Simulation summary

Formula  Case  Functional  Remark  Result
the aqueous cleavage of the Si-Si bond of SiH(SiH3)(OH)-SiH3 (a cluster model of silicon) by acid hydrolysis with H3O⁺  3 further explicit waters, etchant at 1 mol/L, associative path  r2SCAN-D4/SMD//B3LYP-D4  this method missed its lab check; probably too high, as the hydronium must stay beside the bond  reactant-complex free energy at 25 °C, referenced to the free reactants 25.1 kJ mol⁻¹; Gibbs free energy difference ΔG at 25 °C of transition state 1 (Si-O formation accompanied by H transfer) with respect to the sum of the isolated reactants 59.6 kJ mol⁻¹; TS2 free energy relative to the sum of the isolated reactants (Si-Si breaking, transfer of 2 H, T = 25 °C) 149.3 kJ mol⁻¹; product-complex free energy at 25 °C, referenced to the free reactants -53.0 kJ mol⁻¹
splitting of Si(CH3)(OH)2–OH (a cluster mimicking low-k organosilica) at the Si–O bond by F⁻ in water  explicit solvation by 3 further H2O, 1 mol dm⁻³ etchant, by an associative mechanism  PBE0-D3(BJ)/SMD//B3LYP-D4  this method missed its lab check  reactant-complex free energy at 25 °C, referenced to the free reactants 2.8 kJ mol⁻¹; relative Gibbs energy of TS1 (Si-F formation, 25 °C, separated reactants taken as zero) 61.8 kJ mol⁻¹; Gibbs free energy of the intermediate (adduct) relative to the separated reactants at 25 °C 48.1 kJ mol⁻¹; ΔG‡ of the second TS (Si–O scission with H transfer, 25 °C) measured from the separated reactants 84.5 kJ mol⁻¹; product-complex free energy at 25 °C, referenced to the free reactants 26.6 kJ mol⁻¹
H3PO4-assisted hydrolysis of the Si–N bond in the silicon nitride cluster model Si(NH2)(OH)2-NH2 in aqueous solution  explicit solvation by 3 further H2O, 1 mol dm⁻³ etchant, by an associative mechanism  ωB97M-V/SMD//B3LYP-D4  this method missed its lab check  reactant-complex free energy at 25 °C, referenced to the free reactants -9.5 kJ mol⁻¹; relative Gibbs energy of TS1 (Si-O formation, 25 °C, separated reactants taken as zero) 2.1 kJ mol⁻¹; free energy of intermediate 1 (adduct) at 25 °C with respect to the separated reactants -12.5 kJ mol⁻¹; relative Gibbs energy of TS2 (hydrogen transfer, 25 °C, separated reactants as zero) -6.5 kJ mol⁻¹; relative free energy at 25 °C of the adduct formed as the second intermediate, with the sum of the isolated reactants set to zero -12.5 kJ mol⁻¹; ΔG(TS3, 2 H transfers) vs. separated reactants at 25 °C -2.4 kJ mol⁻¹
the aqueous cleavage of the Si-Si bond of SiH(OH)-Si on an edge of a ten-atom cage cut from silicon and capped with H, as on a (100) face (a cluster model of silicon) by HF  3 further explicit waters, etchant at 1 mol/L, associative path  LC-ωPBE-D3(BJ)/SMD//B3LYP-D4  this method missed its lab check  reactant-complex free energy at 25 °C, referenced to the free reactants 15.1 kJ mol⁻¹; free energy of intermediate 1 (adduct) at 25 °C with respect to the separated reactants 60.5 kJ mol⁻¹; Gibbs free energy of TS2 (Si–Si bond cleavage) relative to the separated reactants at 25 °C 89.8 kJ mol⁻¹; Gibbs free energy change at 25 °C from the separated reactants to the second intermediate, with the bond broken and a new group bonded to the central atom 80.4 kJ mol⁻¹; ΔG(TS3, 2 H transfers) vs. separated reactants at 25 °C 77.4 kJ mol⁻¹; product-complex free energy at 25 °C, referenced to the free reactants -55.8 kJ mol⁻¹
splitting of Zn(OH)(H2O)2-OZn(OH)(H2O)2 at the Zn-O linkage by aqueous H2SO4 etchant (cluster model for IGZO, ITO and other In, Ga, Zn or Sn oxides)  pathway with the new ligand coordinating to the metal first, 3 additional explicit waters, preformed etchant complex at 1 mol/L  ωB97M-V/C-PCM//B3LYP-D4  this method missed its lab check; includes the metal's uptake of water; the metal may hold too few waters; forms with a further bridge, which can be much lower, were left out  reactant-complex free energy at 25 °C, referenced to the free reactants -123.6 kJ mol⁻¹; relative Gibbs energy of TS1 (Zn-O formation, 25 °C, separated reactants taken as zero) -117.6 kJ mol⁻¹; ΔG of the intermediate vs. separated reactants (bond intact, new ligand other than H2O on the metal, 25 °C) -141.7 kJ mol⁻¹; ΔG‡ of the second TS (Zn–O scission with H transfer, 25 °C) measured from the separated reactants -105.7 kJ mol⁻¹; product-complex free energy at 25 °C, referenced to the free reactants -111.0 kJ mol⁻¹
the aqueous oxidation of the Si-Si bond of Si(GeH3)(SiH3)(OH)-SiH3 (a cluster model of SiGe) by HO2⁻  3 further explicit waters, etchant at 1 mol/L, multistep oxidation  ωB97M-V/SMD//B3LYP-D4  this method missed its lab check  reactant-complex free energy at 25 °C, referenced to the free reactants -15.7 kJ mol⁻¹; relative Gibbs energy of TS1 (Si-O formation, 25 °C, separated reactants taken as zero) 17.2 kJ mol⁻¹; Gibbs free energy of the intermediate (adduct) relative to the separated reactants at 25 °C -4.9 kJ mol⁻¹; relative Gibbs energy of TS2 at 25 °C (forming Si-O, breaking Si-Si and O-O, transferring H, separated reactants = 0) 14.4 kJ mol⁻¹; product-complex free energy at 25 °C, referenced to the free reactants -535.1 kJ mol⁻¹
the aqueous cleavage of the Si-Ge bond of Si(GeH3)F2-GeH3 (a cluster model of SiGe) by HF  3 further explicit waters, etchant at 1 mol/L, associative path  PBE0-D3(BJ)/SMD//B3LYP-D4  this method missed its lab check  reactant-complex free energy at 25 °C, referenced to the free reactants 34.6 kJ mol⁻¹; Gibbs free energy difference ΔG at 25 °C of transition state 1 (Si-F formation accompanied by H transfer) with respect to the sum of the isolated reactants 33.6 kJ mol⁻¹; free energy of intermediate 1 (adduct) at 25 °C with respect to the separated reactants 22.3 kJ mol⁻¹; relative free energy of TS2 at 25 °C (Si-Ge cleavage, separated reactants taken as zero) 66.1 kJ mol⁻¹; Gibbs free energy change at 25 °C from the separated reactants to the second intermediate, with the bond broken and a new group bonded to the central atom 64.4 kJ mol⁻¹; product-complex free energy at 25 °C, referenced to the free reactants -58.2 kJ mol⁻¹
aqueous cleavage of the Zn-O bond of Zn(OH)(H2O)2-OGa(OH)2(H2O) (a cluster model of an oxide of In, Ga, Zn or Sn, such as IGZO or ITO) by F⁻  extra explicit waters: 3, etchant: 1 M, path: new group binds to the metal first  LC-ωPBE-D3(BJ)/SMD//B3LYP-D4  this method missed its lab check; includes the metal's uptake of water; the metal may hold too few waters; forms with a further bridge, which can be much lower, were left out  reactant-complex free energy at 25 °C, referenced to the free reactants 11.6 kJ mol⁻¹; relative Gibbs energy of TS1 (Zn-F formation, 25 °C, separated reactants taken as zero) 32.8 kJ mol⁻¹; ΔG of the intermediate vs. separated reactants (bond intact, new ligand other than H2O on the metal, 25 °C) 2.8 kJ mol⁻¹; relative free energy of TS2 at 25 °C (Zn-O cleavage, separated reactants taken as zero) 36.5 kJ mol⁻¹; product-complex free energy at 25 °C, referenced to the free reactants 18.3 kJ mol⁻¹
aqueous cleavage of the Si-Si bond of SiF-Si under the dimer of a nine-atom cage cut from Si(100) and capped with H (a cluster model of silicon) by water  direct pathway with no adduct intermediate, in pure water, 3 extra water molecules treated explicitly  PBE0-D3(BJ)/SMD//B3LYP-D4  this method missed its lab check  reactant-complex free energy at 25 °C, referenced to the free reactants 22.6 kJ mol⁻¹; G(intermediate) − G(separated reactants) at 25 °C (bond broken, new group on the center) 71.4 kJ mol⁻¹; G(TS2, 2 H transfers) − G(separated reactants) at 25 °C 68.1 kJ mol⁻¹; product-complex free energy at 25 °C, referenced to the free reactants -54.3 kJ mol⁻¹
H3O⁺-assisted In–P bond oxidation by H2O2 in aqueous solution for the In(OH)2(H2O)-PH2 cluster model of InP  3 extra waters included explicitly, relative to the preassociated etchant at 1 M, multistep oxidation path  ωB97M-V/C-PCM//B3LYP-D4  this method missed its lab check; includes the metal's uptake of water; the metal may hold too few waters  reactant-complex free energy at 25 °C, referenced to the free reactants -64.7 kJ mol⁻¹; Gibbs energy of the first intermediate relative to the separated reactants (with the bond whole and no new group other than water on the metal after the oxidant has split, 25 °C) -381.1 kJ/mol; Gibbs energy of the second intermediate relative to the separated reactants (with the bond whole and a new group other than water on the metal after the oxidant has split, 25 °C) -377.0 kJ/mol; relative Gibbs energy of the third transition state (In-O bond formation, 25 °C, separated reactants = 0) -370.6 kJ mol⁻¹; Gibbs energy of the third intermediate relative to the separated reactants (with the bond whole and a new group other than water on the metal after the oxidant has split, 25 °C) -387.6 kJ/mol; relative Gibbs energy of TS4 (In-P bond breaking, 25 °C, separated reactants set to zero) -353.1 kJ mol⁻¹
neutral aqueous hydrolysis of GaCl2(H2O)–NH2 (a cluster mimicking GaN) at the Ga–N bond  hydrolysis in pure H₂O, 3 explicit waters in addition to the reactants  ωB97M-V/SMD//B3LYP-D4  this method missed its lab check; includes the metal's uptake of water; the metal may hold too few waters  reactant-complex free energy at 25 °C, referenced to the free reactants 16.3 kJ mol⁻¹; ΔG‡ (Ga–N cleavage, 25 °C, vs. separated reactants) 49.3 kJ mol⁻¹; product-complex free energy at 25 °C, referenced to the free reactants 4.9 kJ mol⁻¹
aqueous oxidation of the Si-Si bond of Si(SiH3)F2-SiH3 (a cluster model of silicon) by H2O2 with F⁻  3 extra waters included explicitly, relative to the preassociated etchant at 1 M, multistep oxidation path  ωB97M-V/SMD//B3LYP-D4  this method missed its lab check  reactant-complex free energy at 25 °C, referenced to the free reactants 17.3 kJ mol⁻¹; free energy of TS1 with respect to the isolated reactants at 25 °C (Si–O formation with 2 H transfers) 18.4 kJ mol⁻¹; Gibbs free energy of the intermediate (adduct) relative to the separated reactants at 25 °C 4.2 kJ mol⁻¹; ΔG(isolated reactants → TS2) at 25 °C (Si-O formation, Si-Si and O-O cleavage and 3 H transfers in TS2) 37.6 kJ mol⁻¹; product-complex free energy at 25 °C, referenced to the free reactants -566.5 kJ mol⁻¹
aqueous-phase reaction in which H2O2 oxidizes the Ge-H bond of a GeH(SiH3)(OH)-H cluster used to model SiGe  3 additional explicit water molecules, 1 M etchant, single-step oxidation  ωB97M-V/C-PCM//B3LYP-D4  this method missed its lab check  reactant-complex free energy at 25 °C, referenced to the free reactants 22.1 kJ mol⁻¹; product-complex free energy at 25 °C, referenced to the free reactants -362.3 kJ mol⁻¹
aqueous-phase Si–O bond scission by H3PO4 + H3O⁺ in the SiO2 model cluster SiF3-OSiH3  reactants plus 3 explicit H2O, preformed etchant complex conc. 1 M, associative mechanism  PBE0-D3(BJ)/SMD//B3LYP-D4  this method missed its lab check  reactant-complex free energy at 25 °C, referenced to the free reactants 26.4 kJ mol⁻¹; relative Gibbs energy of TS1 (Si-O formation, 25 °C, separated reactants taken as zero) 37.2 kJ mol⁻¹; free energy of intermediate 1 (adduct) at 25 °C with respect to the separated reactants 17.6 kJ mol⁻¹; relative Gibbs energy of TS2 (hydrogen transfer, 25 °C, separated reactants as zero) 34.1 kJ mol⁻¹; relative free energy at 25 °C of the adduct formed as the second intermediate, with the sum of the isolated reactants set to zero 33.3 kJ mol⁻¹; product-complex free energy at 25 °C, referenced to the free reactants 28.8 kJ mol⁻¹
the aqueous cleavage of the In-P bond of In(OH)2(H2O)-PH2 (a cluster model of InP) by water  3 further explicit waters, in pure water, hydrolysis  DLPNO-CCSD(T)/CBS//B3LYP-D4 plus ωB97M-V/SMD solvation  this method missed its lab check; includes the metal's uptake of water; the metal may hold too few waters  reactant-complex free energy at 25 °C, referenced to the free reactants 5.9 kJ mol⁻¹; G(TS1) − G(separated reactants) for H transfer at 25 °C 93.3 kJ mol⁻¹; free energy ΔG of the uncleaved intermediate (no group other than water added to the metal) measured from the separate reactants at 25 °C 33.2 kJ mol⁻¹; product-complex free energy at 25 °C, referenced to the free reactants 33.2 kJ mol⁻¹
aqueous-phase reaction of OH⁻ with SiH2(OH)-SiH2OH (Si cluster model) that breaks the Si-Si bond  explicit solvation by 3 further H2O, 1 mol dm⁻³ etchant, by an associative mechanism  PBE0-D3(BJ)/SMD//B3LYP-D4  this method missed its lab check  reactant-complex free energy at 25 °C, referenced to the free reactants -22.3 kJ mol⁻¹; Gibbs free energy difference ΔG at 25 °C of transition state 1 (Si-O formation accompanied by H transfer) with respect to the sum of the isolated reactants 19.6 kJ mol⁻¹; free energy of intermediate 1 (adduct) at 25 °C with respect to the separated reactants 12.1 kJ mol⁻¹; Gibbs free energy of TS2 (Si–Si bond cleavage) relative to the separated reactants at 25 °C 33.4 kJ mol⁻¹; Gibbs free energy change at 25 °C from the separated reactants to the second intermediate, with the bond broken and a new group bonded to the central atom 3.3 kJ mol⁻¹; relative Gibbs energy of the third transition state (hydrogen transfer, 25 °C, separated reactants = 0) 6.5 kJ mol⁻¹
the aqueous cleavage of the Si-O bond of Si(CH3)(OH)2-OSiH3 (a cluster model of a low-k organosilicate) by water (helped by NH4⁺)  3 further explicit waters, etchant at 1 mol/L, associative path  ωB97M-V/C-PCM//B3LYP-D4  this method missed its lab check  reactant-complex free energy at 25 °C, referenced to the free reactants 21.0 kJ mol⁻¹; free energy of TS1 with respect to the isolated reactants at 25 °C (Si–O formation with 2 H transfers) 121.7 kJ mol⁻¹; Gibbs free energy of the intermediate (adduct) relative to the separated reactants at 25 °C 118.6 kJ mol⁻¹; Gibbs energy change from the separated reactants to transition state 2 (Si–O bond scission accompanied by 2 hydrogen transfers) at 25 °C 120.5 kJ mol⁻¹; product-complex free energy at 25 °C, referenced to the free reactants 40.4 kJ mol⁻¹
Si–Ge bond oxidation in SiH(GeH3)(OH)-GeH3 (SiGe model cluster) by aqueous HO2⁻  reactants plus 3 explicit H2O, etchant conc. 1 M, multistep oxidative route  ωB97M-V/C-PCM//B3LYP-D4  this method missed its lab check  reactant-complex free energy at 25 °C, referenced to the free reactants -21.0 kJ mol⁻¹; relative Gibbs energy of TS1 (Si-O formation, 25 °C, separated reactants taken as zero) 14.8 kJ mol⁻¹; Gibbs free energy of the intermediate (adduct) relative to the separated reactants at 25 °C -19.0 kJ mol⁻¹; Gibbs energy at 25 °C of the 2nd TS (forming bond Ge–O, breaking bonds Si–Ge and O–O, one hydrogen transfer) minus that of the separated reactants 2.7 kJ mol⁻¹; product-complex free energy at 25 °C, referenced to the free reactants -462.6 kJ mol⁻¹
the aqueous cleavage of the Si-N bond of Si(NH2)3-NHSiH3 (a cluster model of silicon nitride) by water (helped by HF)  3 further explicit waters, etchant at 1 mol/L, associative path  ωB97M-V/C-PCM//B3LYP-D4  this method missed its lab check  reactant-complex free energy at 25 °C, referenced to the free reactants 9.6 kJ mol⁻¹; relative Gibbs energy of TS1 (Si-O formation, 25 °C, separated reactants taken as zero) 34.3 kJ mol⁻¹; free energy of intermediate 1 (adduct) at 25 °C with respect to the separated reactants 29.2 kJ mol⁻¹; relative free energy at 25 °C of the adduct formed as the second intermediate, with the sum of the isolated reactants set to zero -3.3 kJ mol⁻¹; relative Gibbs energy of the third transition state (hydrogen transfer, 25 °C, separated reactants = 0) 30.5 kJ mol⁻¹; ΔG(INT3, adduct) vs. separated reactants at 25 °C -14.6 kJ mol⁻¹
breaking of the Al-O bond by HCl(aq) in aluminum silicate modeled as the cluster Al(OH)2(H2O)-OSi(OH)3  pathway with the new ligand coordinating to the metal first, 3 additional explicit waters, preformed etchant complex at 1 mol/L  DLPNO-CCSD(T)/CBS//B3LYP-D4 plus ωB97M-V/SMD solvation  this method missed its lab check; includes the metal's uptake of water; the metal may hold too few waters; forms with a further bridge, which can be much lower, were left out  reactant-complex free energy at 25 °C, referenced to the free reactants -27.3 kJ mol⁻¹; relative Gibbs energy of TS1 (Al-Cl formation, 25 °C, separated reactants taken as zero) -19.1 kJ mol⁻¹; Gibbs free energy of the first intermediate (bond intact, new non-water ligand on the metal) relative to the separated reactants at 25 °C -33.3 kJ mol⁻¹; relative Gibbs energy of TS2 (hydrogen transfer, 25 °C, separated reactants as zero) 10.7 kJ mol⁻¹; G_rel of intermediate 2 after coordination of a new non-water ligand to the metal and before bond cleavage (25 °C, reference: separated reactants) 2.9 kJ mol⁻¹; G_rel of the 3rd TS (Al-O bond-breaking step, T = 25 °C, zero at isolated reactants) 15.4 kJ mol⁻¹
aqueous-phase reaction of OH⁻ with Si(OH)3-SiH3 (Si cluster model) that breaks the Si-Si bond  1 further explicit water, etchant at 1 mol/L, associative path  LC-ωPBE-D3(BJ)/SMD//B3LYP-D4  this method missed its lab check; with so few waters the separated reactants lie too high, so the etchant seems too reactive  reactant-complex free energy at 25 °C, referenced to the free reactants -24.7 kJ mol⁻¹; Gibbs free energy difference ΔG at 25 °C of transition state 1 (Si-O formation accompanied by H transfer) with respect to the sum of the isolated reactants 22.3 kJ mol⁻¹; free energy of intermediate 1 (adduct) at 25 °C with respect to the separated reactants -11.8 kJ mol⁻¹; Gibbs free energy of TS2 (Si–Si bond cleavage) relative to the separated reactants at 25 °C -0.3 kJ mol⁻¹; Gibbs free energy change at 25 °C from the separated reactants to the second intermediate, with the bond broken and a new group bonded to the central atom -33.9 kJ mol⁻¹; relative Gibbs energy of the third transition state (hydrogen transfer, 25 °C, separated reactants = 0) -22.5 kJ mol⁻¹
the aqueous cleavage of the Ga-O bond of Ga(OH)F(H2O)-OGa(OH)2(H2O) (a cluster model of Ga2O3) by H2O2 (keeping its O-O bond)  3 further explicit waters, etchant at 1 mol/L, a path on which the metal first binds the new group  LC-ωPBE-D3(BJ)/SMD//B3LYP-D4  this method missed its lab check; includes the metal's uptake of water; the metal may hold too few waters; forms with a further bridge, which can be much lower, were left out  reactant-complex free energy at 25 °C, referenced to the free reactants 2.7 kJ mol⁻¹; relative Gibbs energy of TS1 (Ga-O formation, 25 °C, separated reactants taken as zero) 15.3 kJ mol⁻¹; ΔG of the intermediate vs. separated reactants (bond intact, new ligand other than H2O on the metal, 25 °C) 10.0 kJ mol⁻¹; relative free energy of TS2 at 25 °C (Ga-O cleavage, separated reactants taken as zero) 48.0 kJ mol⁻¹; product-complex free energy at 25 °C, referenced to the free reactants 16.9 kJ mol⁻¹
Si–N bond cleavage in the silicon oxynitride cluster model Si(OSiH3)(NH2)2-NHSiH3 by OH⁻ in aqueous solution  explicit solvation by 3 further H2O, 1 mol dm⁻³ etchant, by an associative mechanism  ωB97M-V/SMD//B3LYP-D4  this method missed its lab check  reactant-complex free energy at 25 °C, referenced to the free reactants 27.2 kJ mol⁻¹; relative Gibbs energy of TS1 (Si-O formation, 25 °C, separated reactants taken as zero) 55.3 kJ mol⁻¹; free energy of intermediate 1 (adduct) at 25 °C with respect to the separated reactants 14.8 kJ mol⁻¹; relative Gibbs energy of TS2 (hydrogen transfer, 25 °C, separated reactants as zero) 52.2 kJ mol⁻¹; relative free energy at 25 °C of the adduct formed as the second intermediate, with the sum of the isolated reactants set to zero 52.1 kJ mol⁻¹; product-complex free energy at 25 °C, referenced to the free reactants -20.7 kJ mol⁻¹
peracetic acid oxidation of the Si-H bond of Si(OH)3-H in water  reactants plus 3 explicit H2O, etchant conc. 1 M, multistep oxidative route  LC-ωPBE-D3(BJ)/SMD//B3LYP-D4  this method missed its lab check  reactant-complex free energy at 25 °C, referenced to the free reactants 13.7 kJ mol⁻¹; free energy of intermediate 1 (adduct) at 25 °C with respect to the separated reactants 66.8 kJ mol⁻¹; G(TS2, 2 H transfers) − G(separated reactants) at 25 °C 70.6 kJ mol⁻¹; relative free energy at 25 °C of the adduct formed as the second intermediate, with the sum of the isolated reactants set to zero 46.8 kJ mol⁻¹; Gibbs energy of the third transition state relative to the separated reactants (H-O forms, Si-H breaks, O-O breaks and 2 H transfers, 25 °C) 121.2 kJ/mol; product-complex free energy at 25 °C, referenced to the free reactants -441.0 kJ mol⁻¹
oxidation by the HO2⁻ anion in water of the Si-Ge bond in a Si(OSiH3)(GeH3)2-GeH3 cluster representing SiGe with a native oxide layer  reactants plus 3 explicit H2O, etchant conc. 1 M, multistep oxidative route  r2SCAN-D4/SMD//B3LYP-D4  this method missed its lab check  reactant-complex free energy at 25 °C, referenced to the free reactants 25.3 kJ mol⁻¹; Gibbs free energy of the intermediate (adduct) relative to the separated reactants at 25 °C 0.9 kJ mol⁻¹; Gibbs energy at 25 °C of the 2nd TS (forming bond Ge–O, breaking bonds Si–Ge and O–O, one hydrogen transfer) minus that of the separated reactants -13.9 kJ mol⁻¹; product-complex free energy at 25 °C, referenced to the free reactants -440.4 kJ mol⁻¹
aqueous Si–Si bond cleavage in Si(SiH3)2(OH)-SiH3 (a cluster model of silicon) by H2O with the assistance of HF  explicit solvation by 3 further H2O, 1 mol dm⁻³ etchant, by an associative mechanism  LC-ωPBE-D3(BJ)/SMD//B3LYP-D4  this method missed its lab check  reactant-complex free energy at 25 °C, referenced to the free reactants 22.0 kJ mol⁻¹; Gibbs free energy difference ΔG at 25 °C of transition state 1 (Si-O formation accompanied by H transfer) with respect to the sum of the isolated reactants 109.2 kJ mol⁻¹; Gibbs free energy of the intermediate (adduct) relative to the separated reactants at 25 °C 105.3 kJ mol⁻¹; TS2 free energy relative to the sum of the isolated reactants (Si-Si breaking, transfer of 2 H, T = 25 °C) 140.8 kJ mol⁻¹; product-complex free energy at 25 °C, referenced to the free reactants -47.0 kJ mol⁻¹
aqueous-phase Si–N bond scission by HF + H3O⁺ in the SiCN model cluster Si(CH3)(NH2)2-NHSiH3  reactants plus 3 explicit H2O, preformed etchant complex conc. 1 M, associative mechanism  PBE0-D3(BJ)/SMD//B3LYP-D4  this method missed its lab check  reactant-complex free energy at 25 °C, referenced to the free reactants -43.6 kJ mol⁻¹; relative Gibbs energy of TS1 (Si-F formation, 25 °C, separated reactants taken as zero) -24.5 kJ mol⁻¹; free energy of intermediate 1 (adduct) at 25 °C with respect to the separated reactants -98.2 kJ mol⁻¹; relative free energy at 25 °C of the adduct formed as the second intermediate, with the sum of the isolated reactants set to zero -54.6 kJ mol⁻¹; ΔG(INT3, adduct) vs. separated reactants at 25 °C -81.7 kJ mol⁻¹; product-complex free energy at 25 °C, referenced to the free reactants -135.3 kJ mol⁻¹
reaction in which peracetic acid oxidizes the Si–Sn bond of the SiGeSn model cluster SiF3–SnH3 in water  reactants plus 3 explicit H2O, etchant conc. 1 M, multistep oxidative route  LC-ωPBE-D3(BJ)/SMD//B3LYP-D4  this method missed its lab check  reactant-complex free energy at 25 °C, referenced to the free reactants 29.5 kJ mol⁻¹; free energy of TS1 with respect to the isolated reactants at 25 °C (Si–O formation with 2 H transfers) 37.4 kJ mol⁻¹; Gibbs free energy of the intermediate (adduct) relative to the separated reactants at 25 °C 26.9 kJ mol⁻¹; Gibbs energy of the second transition state relative to the separated reactants (Sn-O forms, Si-Sn breaks, O-O breaks and 2 H transfers, 25 °C) 54.6 kJ/mol; product-complex free energy at 25 °C, referenced to the free reactants -466.7 kJ mol⁻¹
the aqueous cleavage of the B-N bond of B(OH)2-NHB(NH2)2 (a cluster model of boron nitride) by HF with H3O⁺  3 further explicit waters, etchant at 1 mol/L, its parts already together, associative path  LC-ωPBE-D3(BJ)/SMD//B3LYP-D4  this method missed its lab check  reactant-complex free energy at 25 °C, referenced to the free reactants -16.4 kJ mol⁻¹; Gibbs free energy difference ΔG at 25 °C of transition state 1 (B-F formation accompanied by H transfer) with respect to the sum of the isolated reactants 24.0 kJ mol⁻¹; free energy of intermediate 1 (adduct) at 25 °C with respect to the separated reactants -2.4 kJ mol⁻¹; relative Gibbs energy of TS2 (hydrogen transfer, 25 °C, separated reactants as zero) 7.7 kJ mol⁻¹; relative free energy at 25 °C of the adduct formed as the second intermediate, with the sum of the isolated reactants set to zero -24.5 kJ mol⁻¹; G_rel of the 3rd TS (B-N bond-breaking step, T = 25 °C, zero at isolated reactants) -17.8 kJ mol⁻¹
aqueous-phase scission of the silicon–germanium bond in SiH(GeH3)2-GeH3 (a molecular model for SiGe) by the F⁻ ion  explicit solvation by 3 further H2O, 1 mol dm⁻³ etchant, by an associative mechanism  LC-ωPBE-D3(BJ)/SMD//B3LYP-D4  this method missed its lab check  reactant-complex free energy at 25 °C, referenced to the free reactants 36.9 kJ mol⁻¹; relative Gibbs energy of TS1 (Si-F formation, 25 °C, separated reactants taken as zero) 79.7 kJ mol⁻¹; free energy of intermediate 1 (adduct) at 25 °C with respect to the separated reactants 67.9 kJ mol⁻¹; Gibbs free energy change at 25 °C from the separated reactants to the second intermediate, with the bond broken and a new group bonded to the central atom 103.1 kJ mol⁻¹; Gibbs free energy of TS3 (Si–O bond formation with H transfer) relative to the separated reactants at 25 °C 112.6 kJ mol⁻¹; product-complex free energy at 25 °C, referenced to the free reactants 8.5 kJ mol⁻¹
the aqueous cleavage of the Si-O bond of Si(OH)F2-OSiH3 (a cluster model of SiO2) by acid hydrolysis with H3O⁺  3 further explicit waters, etchant at 1 mol/L, associative path  DLPNO-CCSD(T)/CBS//B3LYP-D4 plus ωB97M-V/SMD solvation  this method missed its lab check; probably too high, as the hydronium must stay beside the bond  reactant-complex free energy at 25 °C, referenced to the free reactants 40.1 kJ mol⁻¹; relative Gibbs energy of TS1 (Si-O formation, 25 °C, separated reactants taken as zero) 64.8 kJ mol⁻¹; free energy of intermediate 1 (adduct) at 25 °C with respect to the separated reactants 59.1 kJ mol⁻¹; relative Gibbs energy of TS2 (hydrogen transfer, 25 °C, separated reactants as zero) 82.8 kJ mol⁻¹; relative free energy at 25 °C of the adduct formed as the second intermediate, with the sum of the isolated reactants set to zero 78.1 kJ mol⁻¹; ΔG(INT3, adduct) vs. separated reactants at 25 °C 78.0 kJ mol⁻¹
aqueous-phase Si–O bond scission in the SiO2 cluster model Si(OH)3-OSi(OH)3 by HO2⁻ without O–O cleavage in the anion  explicit solvation by 3 further H2O, 1 mol dm⁻³ etchant, by an associative mechanism  PBE0-D3(BJ)/SMD//B3LYP-D4  this method missed its lab check  reactant-complex free energy at 25 °C, referenced to the free reactants -31.7 kJ mol⁻¹; Gibbs free energy difference ΔG at 25 °C of transition state 1 (Si-O formation accompanied by H transfer) with respect to the sum of the isolated reactants 16.2 kJ mol⁻¹; Gibbs free energy of the intermediate (adduct) relative to the separated reactants at 25 °C -2.7 kJ mol⁻¹; relative free energy of TS2 at 25 °C (Si-O cleavage, separated reactants taken as zero) 32.9 kJ mol⁻¹; product-complex free energy at 25 °C, referenced to the free reactants -2.9 kJ mol⁻¹